compound & symmetry & theory & VB spin splitting [meV] & linear-in-k valence-band spin-splitting parameter [eV Å] & conduction band spin-splitting energy [meV] & conduction-band spin-splitting coefficient α [eV Å] \\
\hline
MgCl2·10H2O & C2/m, no. 12 & r2SCAN + SOC & 0.00 & 0.00 & 0.00 & 0.00 \\